Calculated properties

## amorphous SiO2 with 4.1 F per nm², ligand transfer F* + SiHCl(CH3)2 → H* + SiFCl(CH3)2, which hands H to a top Si atom (originally bonded to 3 O and 1 F), 1.45 nm² cell
ωB97M-V//r2SCAN+rVV10 with a CCSD(T) cluster correction results
remark: r2SCAN+rVV10 missed its lab check on barriers; one patch of a glass that a learned potential made; the surface is metastable, as it has a lower form
barrier height measured from the adsorbed state: 2.06 eV
transition-state energy relative to the separated reactants: 1.57 eV
reverse activation energy from the adsorbed products: 1.99 eV
overall activation barrier including product desorption (maximum energy increase from any state to a subsequent one): 2.06 eV